First-principles data

brannerite-type magnesium metavanadate, electrons; r²SCAN with spin–orbit coupling; maximum power factor divided by relaxation time at room temperature 25 ×10¹⁰ W/(m K² s); maximum power factor divided by relaxation time at 600 K 42 ×10¹⁰ W/(m K² s); maximum power factor divided by relaxation time at 900 K 48 ×10¹⁰ W/(m K² s)
Pb<sub>3</sub>SnTe<sub>4</sub> (Pm-3m, no. 221), electrons; r²SCAN with spin–orbit coupling (remark: The undoped crystal's own electrons and holes change the coefficient by 10 μV/K or more up to 10¹⁹ per cm³ at 300 K, up to 10¹⁹ at 600 K and up to 10²⁰ at 900 K, and the second set's often at heavier doping and lower temperature too. Those values hang on the overlap, and on giving electrons and holes the same relaxation time. r2SCAN can close a real gap. HSE06 gives these bands no gap); peak relaxation-time-normalized power factor at 600 K with S at least 100 μV K⁻¹ in absolute value 16 ×10¹⁰ W/(m K² s); peak relaxation-time-normalized power factor at 900 K with S at least 100 μV K⁻¹ in absolute value 47 ×10¹⁰ W/(m K² s)
Al<sub>2</sub>BiSb (I-42d, no. 122), electrons; r²SCAN with spin–orbit coupling (remark: The undoped crystal's own electrons and holes change the coefficient by 10 μV/K or more up to 10¹⁸ per cm³ at 900 K, and the second set's often at heavier doping and lower temperature too. Those values hang on the gap, and on giving electrons and holes the same relaxation time. r2SCAN usually makes a gap too narrow. HSE06 gives these bands a gap of 0.86 eV); maximum power factor divided by relaxation time at room temperature 22 ×10¹⁰ W/(m K² s); maximum power factor divided by relaxation time at 600 K 66 ×10¹⁰ W/(m K² s); maximum power factor divided by relaxation time at 900 K 120 ×10¹⁰ W/(m K² s)
NaMgSb (P4/nmm, no. 129), holes; r²SCAN with spin–orbit coupling; peak relaxation-time-normalized power factor at room temperature with S at least 100 μV K⁻¹ in absolute value 12 ×10¹⁰ W/(m K² s)